First-principles data

Br6NpZn (space group P-31m, No. 162) / r2SCAN+rVV10 / heat of formation: -1.3 eV atom⁻¹
C16H24Cl2N2O4 (space group P-1) / r2SCAN+rVV10 / heat of formation: -0.3 eV atom⁻¹
BaKNbS4 (space group Pnma, No. 62) / r2SCAN+rVV10 / heat of formation: -1.7 eV atom⁻¹
Ni4RhY (space group Cmmm, No. 65) / r²SCAN / heat of formation: -0.3 eV atom⁻¹
BeKO9P3 (space group P212121, No. 19) / r²SCAN / heat of formation: -2.5 eV atom⁻¹
La3Al2I2 (space group C2/m) / r2SCAN+rVV10 / heat of formation: -1.0 eV atom⁻¹
La10NiSi5 (space group Fmm2, No. 42) / r²SCAN / heat of formation: -0.6 eV atom⁻¹
Br4CoRb2 (space group Pnma, No. 62) / r2SCAN+U+rVV10 / heat of formation: -1.5 eV atom⁻¹
C9H5NO3 (space group Pbcn, No. 60) / r2SCAN+rVV10 / heat of formation: -0.2 eV atom⁻¹
PbPa2Se6 (space group P-31m) / r2SCAN+rVV10 / heat of formation: -1.3 eV atom⁻¹
Li2O25U4W4 (space group C2/c, No. 15) / r²SCAN / heat of formation: -2.8 eV atom⁻¹
Sr5RhAg2 (space group C2/c) / r²SCAN / heat of formation: -0.2 eV atom⁻¹
Ir3Rh (space group I4/mmm, No. 139) / r²SCAN / heat of formation: 0.0 eV atom⁻¹
Ag4In3Mg2 (space group R-3m, No. 166) / r²SCAN / heat of formation: -0.1 eV atom⁻¹
Mg3CrAu12 (space group P4/mmm) / r²SCAN / heat of formation: -0.3 eV atom⁻¹
IrY (space group Pnma, No. 62) / r²SCAN / heat of formation: -0.8 eV atom⁻¹ [measured: IrY (phase not stated): formation enthalpy -132 kJ/mol (298 K, high temperature calorimetry)]
CCo6Ge2 (space group P4/mmm, No. 123) / r²SCAN / heat of formation: 0.1 eV atom⁻¹
AlGe2MgY (space group P3m1, No. 156) / r²SCAN / heat of formation: -0.6 eV atom⁻¹
AlPdPt6 (space group P4/mmm, No. 123) / r²SCAN / heat of formation: -0.4 eV atom⁻¹
C30H18O6 (space group P-1, No. 2) / r2SCAN+rVV10 / heat of formation: -0.1 eV atom⁻¹
BrI6Nb3Se (space group P3m1, No. 156) / r2SCAN+rVV10 / heat of formation: -0.8 eV atom⁻¹
NiCuGa (space group Cm) / r²SCAN / heat of formation: -0.2 eV atom⁻¹
Ba5Pt2Zn5 (space group C2/m, No. 12) / r²SCAN / heat of formation: -0.4 eV atom⁻¹
Ag2GeO4Sr (space group I222, No. 23) / r²SCAN / heat of formation: -1.6 eV atom⁻¹
AsBa3N (space group P63/mmc, No. 194) / r2SCAN+rVV10 / heat of formation: -1.1 eV atom⁻¹
Cs4NaPa3Se8 (space group R-3m) / r2SCAN+rVV10 / heat of formation: -1.6 eV atom⁻¹
AgPd2Pt3 (space group P-3m1, No. 164) / r²SCAN / heat of formation: 0.0 eV atom⁻¹
Ba8O24Sb4Zr3 (space group I4/mmm, No. 139) / r²SCAN / heat of formation: -2.9 eV atom⁻¹
Cd2GePbRb4 (space group Amm2, No. 38) / r²SCAN / heat of formation: -0.2 eV atom⁻¹
Cd2PbRb4Sn (space group Amm2, No. 38) / r²SCAN / heat of formation: -0.3 eV atom⁻¹
La5PtSe4 (space group I4/mmm, No. 139) / r2SCAN+rVV10 / heat of formation: -2.0 eV atom⁻¹
AgIrMg5 (space group P4/mmm, No. 123) / r²SCAN / heat of formation: -0.2 eV atom⁻¹